First-principles data

A pair made of Al on the Hf site and Li at an interstitial site in m-hafnium(IV) oxide (charge +1, spin 1/2, about C1 symmetry, nucleus: Hf with 7 O at 2.06 to 2.21 Å, 3.19 Å from the atom with the most spin) was studied in DD-PBE0 on HSE06 geometries (remark: the isotropic part lacks core polarization), where its isotropic ¹⁷⁷Hf hyperfine coupling a equals -8.08 MHz and its axial ¹⁷⁷Hf hyperfine coupling b (A∥ = a + 2b) equals -0.39 MHz.